Simulation summary

Task: estimate the DFT-r2SCAN result for an In atom (with a share of the trapped electrons; neighbours O at 2.04, 2.19, 2.32 and 2.40 Å; nearest metal In at 2.90 Å; 5.04 Å from the defect) at an O vacancy holding one H (charge -1; as H on metal; the missing O was bonded to 3 In; nearest metals In at 2.0 Å, In at 2.2 Å, In at 2.3 Å, Ga at 3.2 Å and Zn at 3.6 Å) in low-density non-crystalline InGaZnO4 (mass density 4.75 g/cm³) (remark: a learned potential made the glass; it may ionize in a larger cell; metals trap two of the electrons, and in HSE06 such forms are almost never as stable as charge +1).
Answer: defect-induced increase in the s-electron population of the atom's sphere 0.11

Task: estimate the DFT-r2SCAN result for a Ga atom (with a share of the trapped electrons; neighbours O at 2.01, 2.04, 2.05 and 2.13 Å; nearest metal Zn at 2.69 Å; 1.56 Å from the defect) at an O vacancy (charge 0; the missing O was bonded to 2 Ga and 1 Zn; nearest metals Zn at 1.5 Å, Ga at 1.6 Å, Ga at 2.3 Å, Ga at 2.5 Å and Ga at 3.4 Å) in amorphous multicomponent oxide with In, Ga and Zn cations in a mole ratio of 2:1:1 (remark: a learned potential made the glass).
Answer: defect-induced increase in the s-electron population of the atom's sphere 0.12

Q: What does DFT-r2SCAN give for a Zn atom (with a share of the trapped electrons; neighbours O at 1.91, 1.92, 1.97 and 2.17 Å; nearest metal Zn at 2.74 Å; 2.82 Å from the defect) at an O vacancy (charge 0; the missing O was bonded to 4 Zn; nearest metals Zn at 1.5 Å, Zn at 1.8 Å, Zn at 1.9 Å, Zn at 2.8 Å and Zn at 3.3 Å) in amorphous multicomponent oxide with In, Ga and Zn cations in a mole ratio of 1:1:4 (remark: a learned potential made the glass)?
A: The defect-induced increase in the s-electron population of the atom's sphere is 0.07.

Q: What does DFT-r2SCAN give for an In atom (with a share of the trapped electrons; neighbours O at 2.07, 2.17 and 2.24 Å; nearest metal In at 2.91 Å; 1.82 Å from the defect) at an O vacancy (charge 0; the missing O was bonded to 2 In, 1 Ga and 1 Zn; nearest metals In at 1.8 Å, In at 1.9 Å, Ga at 2.2 Å, Zn at 2.5 Å and Ga at 3.6 Å) in amorphous multicomponent oxide with In, Ga and Zn cations in a mole ratio of 1:3:2 (remark: a learned potential made the glass)?
A: The defect-induced increase in the s-electron population of the atom's sphere is 0.15.

Q: What does DFT-r2SCAN give for an In atom (with a share of the trapped electrons; neighbours O at 2.09, 2.18, 2.25 and 2.35 Å; nearest metal In at 2.94 Å; 1.82 Å from the defect) at an O vacancy (charge 0; the missing O was bonded to 2 In and 1 Ga; nearest metals In at 1.6 Å, In at 1.8 Å, Ga at 2.8 Å, In at 3.2 Å and In at 3.9 Å) in amorphous multicomponent oxide with In, Ga and Zn cations in a mole ratio of 4:1:1 (remark: a learned potential made the glass; includes a lasting rearrangement of the glass)?
A: The defect-induced increase in the s-electron population of the atom's sphere is 0.08.

Task: estimate the DFT-r2SCAN result for a Ga atom (with a share of the trapped electrons; neighbours O at 1.91, 1.93 and 1.93 Å; nearest metal Zn at 2.54 Å; 1.61 Å from the defect) at an O vacancy (charge 0; the missing O was bonded to 2 Ga and 2 Zn; nearest metals Zn at 1.6 Å, Ga at 1.6 Å, Zn at 2.2 Å, Ga at 2.3 Å and Ga at 3.2 Å) in amorphous Ga-Zn oxide (Ga:Zn = 5:1) (remark: a learned potential made the glass).
Answer: defect-induced increase in the s-electron population of the atom's sphere 0.16

Task: estimate the DFT-r2SCAN result for a Zn atom (with a share of the trapped electrons; neighbours O at 1.90, 2.00 and 2.01 Å; nearest metal In at 2.60 Å; 2.64 Å from the defect) at interstitial H (charge -1; as a hydroxyl; nearest metals Zn at 2.4 Å, Ga at 2.4 Å, Zn at 2.6 Å, Ga at 2.9 Å and Zn at 3.2 Å) in amorphous multicomponent oxide with In, Ga and Zn cations in a mole ratio of 1:3:6 (remark: a learned potential made the glass; it may ionize in a larger cell; metals trap two of the electrons, and in HSE06 such forms are almost never as stable as charge +1).
Answer: defect-induced increase in the s-electron population of the atom's sphere 0.07

Q: What does DFT-r2SCAN give for an In atom (with a share of the trapped electrons; neighbours O at 2.15, 2.21, 2.24, 2.27 and 2.42 Å; nearest metal In at 3.20 Å; 1.81 Å from the defect) at an O vacancy (charge 0; the missing O was bonded to 3 In; nearest metals In at 1.8 Å, In at 1.8 Å, In at 3.0 Å, In at 3.2 Å and In at 3.5 Å) in amorphous multicomponent oxide with In, Ga and Zn cations in a mole ratio of 10:1:1 (remark: a learned potential made the glass)?
A: The defect-induced increase in the s-electron population of the atom's sphere is 0.05.

Task: estimate the DFT-r2SCAN result for an In atom (with a share of the trapped electrons; neighbours O at 2.22, 2.25, 2.28 and 2.35 Å; nearest metal In at 3.03 Å; 1.52 Å from the defect) at an O vacancy (charge 0; the missing O was bonded to 2 In and 1 Ga; nearest metals In at 1.5 Å, In at 1.6 Å, Ga at 2.9 Å, Ga at 3.1 Å and In at 3.4 Å) in amorphous multicomponent oxide with In, Ga and Zn cations in a mole ratio of 3:1:2 (remark: a learned potential made the glass; it may ionize in a larger cell; includes a lasting rearrangement of the glass).
Answer: defect-induced increase in the s-electron population of the atom's sphere 0.17

Q: What does DFT-r2SCAN give for a Ga atom (with a share of the trapped electrons; neighbours O at 1.92, 1.92 and 1.97 Å; nearest metal Zn at 2.57 Å; 1.65 Å from the defect) at an O vacancy (charge 0; the missing O was bonded to 1 Ga and 3 Zn; nearest metals Zn at 1.5 Å, Ga at 1.7 Å, Zn at 2.0 Å, Zn at 3.1 Å and Zn at 3.2 Å) in amorphous Ga-Zn oxide (Ga:Zn = 1:2) (remark: a learned potential made the glass)?
A: The defect-induced increase in the s-electron population of the atom's sphere is 0.15.

Task: estimate the DFT-r2SCAN result for an In atom (with a share of the trapped electrons; neighbours O at 2.13, 2.25, 2.28 and 2.32 Å; nearest metal Zn at 2.62 Å; 4.24 Å from the defect) at interstitial H (charge -1; as a hydroxyl; nearest metals Zn at 2.5 Å, Zn at 2.5 Å, Zn at 2.6 Å, Zn at 2.6 Å and In at 2.7 Å) in amorphous In-Zn oxide (In:Zn = 1:2) (remark: a learned potential made the glass; it may ionize in a larger cell; metals trap two of the electrons, and in HSE06 such forms are almost never as stable as charge +1).
Answer: defect-induced increase in the s-electron population of the atom's sphere 0.17

Q: What does DFT-r2SCAN give for a Ga atom (with a share of the trapped electrons; neighbours O at 1.90, 1.90, 1.92 and 2.25 Å; nearest metal Ga at 2.48 Å; 1.78 Å from the defect) at an O vacancy (charge 0; the missing O was bonded to 4 Ga; nearest metals Ga at 1.5 Å, Ga at 1.8 Å, Ga at 2.3 Å, Ga at 2.3 Å and Ga at 3.4 Å) in Ga2O3 in the amorphous phase (remark: a learned potential made the glass)?
A: The defect-induced increase in the s-electron population of the atom's sphere is 0.09.

Task: estimate the DFT-r2SCAN result for a Zn atom (with a share of the trapped electrons; neighbours O at 1.96, 1.99 and 2.48 Å; nearest metal Zn at 2.40 Å; 1.63 Å from the defect) at an O vacancy (charge 0; the missing O was bonded to 1 In, 1 Ga and 2 Zn; nearest metals Zn at 1.6 Å, Zn at 1.7 Å, In at 2.1 Å, Ga at 2.9 Å and Ga at 3.7 Å) in amorphous multicomponent oxide with In, Ga and Zn cations in a mole ratio of 1:1:2 (remark: a learned potential made the glass; includes a lasting rearrangement of the glass).
Answer: defect-induced increase in the s-electron population of the atom's sphere 0.13

Task: estimate the DFT-r2SCAN result for an In atom (with a share of the trapped electrons; neighbours O at 2.15, 2.26, 2.29, 2.38 and 2.65 Å; nearest metal In at 3.04 Å; 4.92 Å from the defect) at an O vacancy holding one H (charge -1; as H on metal; the missing O was bonded to 3 In and 1 Zn; nearest metals In at 1.7 Å, Zn at 2.1 Å, In at 2.5 Å, In at 2.6 Å and In at 3.4 Å) in amorphous multicomponent oxide with In, Ga and Zn cations in a mole ratio of 5:1:3 (remark: a learned potential made the glass; it may ionize in a larger cell; metals trap two of the electrons, and in HSE06 such forms are almost never as stable as charge +1).
Answer: defect-induced increase in the s-electron population of the atom's sphere 0.15

Q: What does DFT-r2SCAN give for an In atom (with a share of the trapped electrons; neighbours O at 2.16, 2.16 and 2.18 Å; nearest metal Zn at 2.70 Å; 1.69 Å from the defect) at an O vacancy (charge 0; the missing O was bonded to 2 In and 2 Zn; nearest metals In at 1.7 Å, Zn at 2.2 Å, In at 2.4 Å, Zn at 2.6 Å and Zn at 3.3 Å) in amorphous indium zinc oxide with an atomic In:Zn ratio of 2:1 (remark: a learned potential made the glass)?
A: The defect-induced increase in the s-electron population of the atom's sphere is 0.21.

Q: What does DFT-r2SCAN give for a Ga atom (with a share of the trapped electrons; neighbours O at 1.86, 1.91 and 1.97 Å; nearest metal Ga at 2.44 Å; 1.61 Å from the defect) at an O vacancy holding one H (charge -1; as H on metal; the missing O was bonded to 3 Ga; nearest metals Ga at 1.5 Å, Ga at 1.6 Å, Ga at 2.1 Å, Ga at 2.7 Å and Ga at 3.4 Å) in amorphous In-Ga-Zn oxide (In:Ga:Zn = 1:4:1) (remark: a learned potential made the glass; metals trap two of the electrons, and in HSE06 such forms are almost never as stable as charge +1)?
A: The defect-induced increase in the s-electron population of the atom's sphere is 0.10.